We ran HSE on a C dopant on an Al site in AlSb [F-43m] (in the q = +1 charge state) and found that its d_C–Sb (4 nearest Sb) is 2.30 angstrom and its stretching force constant between carbon and each of its 4 nearest antimony atoms is 4.5 eV/Å².